Calculated properties

At the r2SCAN+U level, VO2 (C2/m) shows a shortest V–O bond length of 1.75 Å.
At the r2SCAN+rVV10 level, C12H30O24Sm2 (P-1) shows a shortest H–O bond length of 0.98 Å, a shortest H–C bond length of 1.09 Å, a shortest C–O bond length of 1.25 Å and a shortest Sm–O bond length of 2.38 Å.
At the r2SCAN+rVV10 level, ThSr3S7 (#44) shows a NN S–S separation of 2.09 Å, a shortest Th–S bond length of 2.79 Å and a shortest Sr–S bond length of 3.01 Å.
According to r2SCAN meta-GGA, Cu2Nd2Ba4O9 (#118) has a shortest Cu–O bond length of 1.94 Å, a shortest Nd–O bond length of 2.29 Å and a shortest Ba–O bond length of 2.62 Å.
At the r2SCAN+rVV10 level, Ga2Hg2I7 (#1) shows a shortest Ga–I bond length of 2.51 Å and a NN Hg–Hg separation of 2.82 Å.
At the r2SCAN meta-GGA level, Co4RhIr3 (C2/m) shows a NN Co–Co separation of 2.49 Å, a shortest Co–Ir bond length of 2.55 Å and a shortest Rh–Ir bond length of 2.62 Å.
According to r2SCAN+rVV10, InLaPbCl6 (#163) has a shortest La–Cl bond length of 2.80 Å, a shortest Pb–Cl bond length of 2.89 Å and a shortest In–Cl bond length of 3.14 Å.
At the r2SCAN meta-GGA level, DyPt2Ge2 (P4/nmm) shows a shortest Pt–Ge bond length of 2.41 Å and a shortest Dy–Ge bond length of 3.24 Å.
At the r2SCAN meta-GGA level, AuLa5 (#123) shows a shortest La–Au bond length of 3.25 Å and a NN La–La separation of 3.61 Å.
According to r2SCAN+rVV10, C18H20CuN2O4 (#2) has a shortest H–O bond length of 0.99 Å, a shortest H–C bond length of 1.08 Å, a shortest N–C bond length of 1.30 Å, a shortest C–O bond length of 1.31 Å, a NN C–C separation of 1.38 Å and a shortest Cu–O bond length of 1.89 Å.
At the r2SCAN meta-GGA level, Cu5Y4La (#123) shows a shortest Y–Cu bond length of 2.95 Å and a shortest La–Cu bond length of 3.18 Å.
According to r2SCAN+rVV10, Bi3PdSr (#31) has a shortest Pd–Bi bond length of 2.72 Å and a shortest Sr–Pd bond length of 3.27 Å.
According to r2SCAN meta-GGA, RhNi3Fe (#63) has a NN Ni–Ni separation of 2.45 Å, a shortest Fe–Ni bond length of 2.47 Å and a shortest Fe–Rh bond length of 2.54 Å.
According to r2SCAN meta-GGA, Zn4Mg2Sr (#139) has a NN Zn–Zn separation of 2.53 Å, a NN Mg–Mg separation of 2.86 Å and a shortest Sr–Zn bond length of 3.14 Å.
At the r2SCAN+U+rVV10 level, CoSiF6·6H2O (#2) shows a shortest H–O bond length of 0.97 Å, a shortest Si–F bond length of 1.69 Å and a shortest Co–O bond length of 2.08 Å.
At the r2SCAN meta-GGA level, V4Y2Si3C3 (#15) shows a shortest V–C bond length of 2.01 Å, a shortest Y–C bond length of 2.40 Å and a NN Si–Si separation of 2.65 Å.